When the (110) facet of BaHfN4W (P21/m) (film 7.9 angstroms in thickness) is calculated with r²SCAN, the ionization potential (IP) is 3.90 eV.
When a two-dimensional (2D) nanosheet of HfS4Sn (Pmc21) (1 ML) is calculated with rVV10, the ionization potential (IP) is 6.73 eV.
We ran LDA on the (100) facet of As5GaIn4 (I-4m2) (film 6.4 angstroms in thickness) and found that its ionization potential (IP) is 5.03 eV.
When a sheet of HgB2C8N8 (P-3m1) (1 layer) is calculated with rVV10, the ionization potential (IP) is 9.64 eV.
When a two-dimensional (2D) nanosheet of S6SnTiZr is calculated with vdW-DF3-opt1, the ionization potential (IP) is 6.52 eV.
When the neutral astatine vacancy (next to 1 Mg and 2 Sn) in a sheet of At4MgSn (calculated in a cell of 36 atoms) is calculated with r²SCAN, the ionization potential (IP) is 4.72 eV.
We ran GGA-PBEsol on the (11-20) facet of AuNSr2 (R3m) (film 7.6 angstroms in thickness) and found that its ionization potential (IP) is 1.96 eV.
We ran r²SCAN on a neutral Mn-on-Ge antisite in a sheet of Mn2GeI6 (36-atom cell) (remark: not the ground state) and found that its ionization potential (IP) is 6.12 eV.
We ran MS-PBEl on the (11-20) facet of BeHSbSr (P3m1) (film 4.2 angstroms in thickness) and found that its ionization potential (IP) is 4.26 eV.
When the (100) facet of AgGaMg2Se4 (I-42m) (film 11.9 angstroms in thickness) is calculated with HSE, the ionization potential (IP) is 6.49 eV.
When the (110) facet of Pb4S5Sn (C2/m) (film 7.8 angstroms in thickness) is calculated with WC, the ionization potential (IP) is 4.68 eV.
We ran TM on the (100) facet of Ge2Pt3SiTi3 (Imm2) (film 4.2 angstroms in thickness) and found that its ionization potential (IP) is 4.18 eV.
We ran HSEsol on the (11-20) facet of HgMg2S4Zn (P3m1) (film 6.0 angstroms in thickness) and found that its ionization potential (IP) is 6.59 eV.
We ran sX-LDA on the (11-20) facet of MgPb2SSe2 (P3m1) (film 10.2 angstroms in thickness) and found that its ionization potential (IP) is 5.25 eV.
We ran GAM on the (110) facet of GeHgSb2 (I-42d) (film 4.5 angstroms in thickness) and found that its ionization potential (IP) is 4.66 eV.
When the (010) facet of AsScTe (Pnma) (film 7.8 angstroms in thickness) is calculated with MS1, the ionization potential (IP) is 4.68 eV.
We ran HSE on the (010) surface of SrCa5S6 (C2/m) (18.1 Å film) and found that its ionization potential (IP) is 5.07 eV.
When the (010) facet of Mg2RaS3 (Immm) (film 7.8 angstroms in thickness) is calculated with HSE, the ionization potential (IP) is 5.09 eV.
When the (010) facet of cadmium germanium nitride (Pna21) (film 13.7 angstroms in thickness) is calculated with TASK, the ionization potential (IP) is 5.64 eV.
When the (100) surface of UNCl (P4/nmm) (3.8 Å film) is calculated with MS1, the ionization potential (IP) is 3.84 eV.
Experimentally, SiO2 (amorphous) has an ionisation energy of 9.4 eV. We ran LDA on the (100) facet of rutile-type silica (film 8.4 angstroms in thickness) and found that its ionization potential (IP) is 8.94 eV.
We ran GGA-PBEsol on the (100) facet of Ag2KO4V (I-42m) (film 14.5 angstroms in thickness) and found that its ionization potential (IP) is 5.10 eV.
We ran HISS on the (11-20) facet of lead metastannate (R-3c) (film 11.6 angstroms in thickness) and found that its ionization potential (IP) is 6.72 eV.
We ran r²SCAN on the (11-20) surface of Y2ScN3 (P-3m1) (6.7 Å film) and found that its ionization potential (IP) is 3.08 eV.